Simulation summary

Compound & Theory & Energy difference ΔE with respect to the starting configuration [eV] \\
\hline
Si: the Si(001) surface with 2 As and 4 H added, structure 6dc2af & PBEsol & 0.78 \\
HfO2: monoclinic HfO2 with 2 F and 1 N added, and 2 O removed, in charge state −1, structure 31832e & PBEsol & -0.89 \\